Calculated properties

KNO2 (P21/c), (001) surface, 16.8 Å film by DFT (PBEsol) → CBM depth below vacuum 2.72 eV
ScBN2 (P3m1), (11-20) surface, 6.1 Å film by HLE17 → CBM depth below vacuum 2.03 eV
Ba2HfS2Se2(100) (I4/mmm, tetragonal), 12.3 Å thick film by r2SCAN meta-GGA → CBM depth below vacuum 3.52 eV
TiSiC2 (P3m1), (11-20) surface, 4.9 Å film by DFT (PBEsol) → CBM depth below vacuum 3.87 eV
Cd2HgTe3, (100) film, about 14 Å thick ({11-20} on the underlying hexagonal axes), with Se for the outermost Te by r2SCAN meta-GGA → CBM depth below vacuum 4.34 eV
Li2BaAs2(100) (I4/mmm, tetragonal), 11.2 Å thick film by HSE03 → CBM depth below vacuum 2.10 eV
Sb4SSeTe4, sheet by DFT-LDA (remark: doubtful) → CBM depth below vacuum 4.31 eV
LiCaGaN2(010) (P21/c, monoclinic), 6.9 Å thick film by HSE06 hybrid DFT → CBM depth below vacuum 1.86 eV
GaAl3P3As(11-20) (P3m1, trigonal), 3.9 Å thick film by HISS → CBM depth below vacuum 3.48 eV
HfSHBr, sheet by TASK (remark: doubtful) → CBM depth below vacuum 3.79 eV
InAl2NP2 (Imm2), (100) surface, 9.4 Å film by r2SCAN+D4 → CBM depth below vacuum 3.93 eV
ThOI2 (R3m, rhombohedral), sheet, 1L nanosheet by rVV10 → CBM depth below vacuum 4.33 eV
Rb2Te5(001) (C2/m, monoclinic), 5.1 Å thick film by r2SCAN+rVV10 → CBM depth below vacuum 2.39 eV
SnZnSSe (P3m1, trigonal), sheet, 1L nanosheet by r2SCAN+rVV10 (remark: doubtful) → CBM depth below vacuum 3.84 eV
SrCaTi2O6(100) (I-42m, tetragonal), 10.8 Å thick film by r2SCAN meta-GGA → CBM depth below vacuum 3.54 eV
CsNa2F3(010) (Immm, orthorhombic), 4.6 Å thick film by DFT-LDA → CBM depth below vacuum 1.37 eV
Cd2Hg2ZnS5(100) (I-4m2, tetragonal), 6.1 Å thick film by HSEsol → CBM depth below vacuum 4.05 eV
Ti2VO6 (Pnnm), (010) surface, 9.9 Å film by r2SCAN meta-GGA → CBM depth below vacuum 5.10 eV
SrCa2Te3(001) (Immm, orthorhombic), 20.4 Å thick film by r2SCAN meta-GGA → CBM depth below vacuum 2.96 eV
ReSTe (P-1, triclinic), sheet, 1L nanosheet by r2SCAN+D3(BJ) → CBM depth below vacuum 4.12 eV
La2NiPtO6 (P21/c), (010) surface, 5.7 Å film by HSE12s → CBM depth below vacuum 4.98 eV
LuMoO4Cl(010) (P-1, triclinic), 11.9 Å thick film by r2SCAN+SOC → CBM depth below vacuum 5.19 eV
Ba2OHI, (100) film, slab thickness of about 12 Å, indexed in the ordered cell, Ba atoms nearest the surface replaced with Pb by WC → CBM depth below vacuum 2.06 eV
InI2, (001) film, around 11 angstroms thick, outermost iodine swapped out for bromine by r2SCAN meta-GGA → CBM depth below vacuum 4.00 eV
LuH2Br, sheet by HSE12 → CBM depth below vacuum 2.71 eV
Ag2SnSSe2(010) (Cmc21, orthorhombic), 3.6 Å thick film by DFT-LDA → CBM depth below vacuum 4.44 eV
CaPtH4, (001) film, slab thickness of about 10 Å, indexed in the ordered cell, H atoms nearest the surface replaced with F by HSE12 → CBM depth below vacuum 2.80 eV
elpasolite Rb2NaNiF6(110), 5.9 Å thick film by DFT (PBEsol) → CBM depth below vacuum 4.98 eV
ZrMoS2Te2 (Cm, monoclinic), sheet, 1L nanosheet by HISS (remark: doubtful) → CBM depth below vacuum 6.10 eV
Ca3STe2(10-10) (P63/mmc, hexagonal), 3.7 Å thick film by HSE06 hybrid DFT → CBM depth below vacuum 2.72 eV
CsBr, (10-10) film, around 13 angstroms thick, outermost cesium swapped out for potassium by r2SCAN meta-GGA → CBM depth below vacuum 1.01 eV
TlAuI6 (C2/m), (100) surface, 14.7 Å film by optB88-vdW → CBM depth below vacuum 5.24 eV